First-principles data

- RuRhPt4 intermetallic (space group P4/mmm): DFT-r2SCAN bare plasma frequency ωpl 6.09 eV, Fermi-surface rms average of vF 4.46 ×10⁵ m/s, resistivity–mean free path product (ρλ) 6.66 ×10⁻¹⁶ Ω m², lowest free-carrier plasma energy 4.26 eV, largest principal plasma frequency 6.82 eV, resistivity–mean free path product along the best axis 5.18 ×10⁻¹⁶ Ω m²